DFT results

SevenNet-0 (machine-learned potential) run on YLuK₂F₈ in P4/mmm, no. 123 finished: compression modulus = 65 GPa
DFT-HSE06 run on CaSn₂Te₃ in P-3m1, no. 164, biaxial ε_∥ = -2%, (0001) plane finished: computed smallest valence-to-conduction band gap at the same k-point = 0.954 eV, hole effective mass (harmonic mean over directions) = 0.134 m_e, strain energy = 5.594 meV atom⁻¹, half-trace of the in-plane stress tensor (compression negative) = -1.372 GPa